According to r2SCAN, tetragonal RbHCl₂ in No. 140 has a theoretical density of 2.486 g/cm3, an average nearest-neighbor distance ⟨dNN⟩ of 2.017 Å, a lattice parameter a of 7.106 Å, a unit cell dimension c of 8.326 Å and an avg. distance from Rb to its 8 NNs of 3.400 Å.
According to PBEsol, hexagonal In₂Ni₂Te in No. 187 has a theoretical density of 7.989 g/cm3, an average nearest-neighbor distance ⟨dNN⟩ of 2.643 Å, a lattice parameter a of 3.971 Å, a unit cell dimension c of 7.223 Å and an average distance from the In site to its 9 nearest neighbors of 2.877 Å.